Ag6SiO4(SO4) (I41/amd) by DFT-r2SCAN => average Ag Bader charge 0.64 e, average Si Bader charge 3.29 e, average S Bader charge 4.04 e, average O Bader charge -1.39 e
ScAgSn (P-62m, No. 189) by DFT-r2SCAN => average Sc Bader charge 1.52 e, average Ag Bader charge -0.57 e, average Sn Bader charge -0.95 e
K3AlBr6 (Cmc21, No. 36) by r²SCAN+rVV10 => average K Bader charge 0.85 e, average Al Bader charge 2.36 e, average Br Bader charge -0.82 e
Y2Au3Sn (Pmm2, No. 25) by DFT-r2SCAN => average Y Bader charge 1.79 e, average Au Bader charge -1.10 e, average Sn Bader charge -0.30 e
Cs2PaSe3 (C2/m) by r²SCAN+rVV10 => average Cs Bader charge 0.77 e, average Pa Bader charge 2.12 e, average Se Bader charge -1.22 e
Y3Ir4Ge13 (Pm-3n) by DFT-r2SCAN => average Y Bader charge 1.76 e, average Ir Bader charge -1.20 e, average Ge Bader charge -0.04 e
Ta2NbPd8 (C2/m) by DFT-r2SCAN => average Ta Bader charge 1.55 e, average Nb Bader charge 1.47 e, average Pd Bader charge -0.57 e
ZrTi2In5 (I4/mmm) by DFT-r2SCAN => average Zr Bader charge 1.16 e, average Ti Bader charge 0.85 e, average In Bader charge -0.57 e
Sr2CoFeO6 (I4/mmm, No. 139) by r²SCAN+U => average Sr Bader charge 1.64 e, average Co Bader charge 1.75 e, average Fe Bader charge 1.96 e, average O Bader charge -1.16 e
Na2Au (I4/mcm) by DFT-r2SCAN => average Na Bader charge 0.71 e, average Au Bader charge -1.42 e
Ca(BF4)2 (C2/m, No. 12) by DFT-r2SCAN => average Ca Bader charge 1.76 e, average B Bader charge 2.53 e, average F Bader charge -0.85 e
Cu(AsF6)2 (P-1, No. 2) by r²SCAN+U+rVV10 => average Cu Bader charge 1.53 e, average As Bader charge 3.26 e, average F Bader charge -0.67 e
Ce2Ni2In (P4/mbm, No. 127) by DFT-r2SCAN => average Ce Bader charge 1.22 e, average Ni Bader charge -0.96 e, average In Bader charge -0.52 e
Ba6Bi2SbN (P21/c, No. 14) by r²SCAN+rVV10 => average Ba Bader charge 1.24 e, average Bi Bader charge -1.84 e, average Sb Bader charge -1.85 e, average N Bader charge -1.91 e
skutterudite Sn3Ir2S3 (R-3) by DFT-r2SCAN => average Sn Bader charge 1.01 e, average Ir Bader charge -0.39 e, average S Bader charge -0.75 e
Sr6Ca5Mg (Immm, No. 71) by DFT-r2SCAN => average Sr Bader charge 0.88 e, average Ca Bader charge -0.64 e, average Mg Bader charge -2.05 e
Mn3O2(BO3) (Pbam, No. 55) by r²SCAN+U => average Mn Bader charge 1.64 e, average B Bader charge 2.41 e, average O Bader charge -1.46 e
ZnZr4N3 (P63/mmc) by DFT-r2SCAN => average Zn Bader charge -1.11 e, average Zr Bader charge 1.76 e, average N Bader charge -1.97 e
SrAcPt2 (Amm2) by DFT-r2SCAN => average Sr Bader charge 1.35 e, average Ac Bader charge 1.66 e, average Pt Bader charge -1.50 e
SrCuAgAs2 (P4/nmm) by DFT-r2SCAN => average Sr Bader charge 1.44 e, average Cu Bader charge 0.12 e, average Ag Bader charge -0.19 e, average As Bader charge -0.68 e
Rh2NbGe (I4/mmm, No. 139) by DFT-r2SCAN => average Rh Bader charge -0.59 e, average Nb Bader charge 1.35 e, average Ge Bader charge -0.17 e
GdPdIn (P-62m, No. 189) by DFT-r2SCAN => average Gd Bader charge 1.53 e, average Pd Bader charge -1.33 e, average In Bader charge -0.19 e
CrUOSe2 (C2/m, No. 12) by DFT-r2SCAN => average Cr Bader charge 1.28 e, average U Bader charge 2.11 e, average O Bader charge -1.33 e, average Se Bader charge -1.03 e
Sr2Ag4Sb3As (P-4m2, No. 115) by r²SCAN+rVV10 => average Sr Bader charge 1.45 e, average Ag Bader charge -0.23 e, average Sb Bader charge -0.49 e, average As Bader charge -0.54 e